Simulation summary

DD-RSH-CAM predicts that an Au-on-Bi substitution in alpha-bismuth telluride (remark: this charge state isn't settled) has a distance from the Au atom to its nearest neighbour, Te (charge -2) of 2.68 Å and a displacement of the Au atom from the lattice site (charge -2) of 1.31 Å.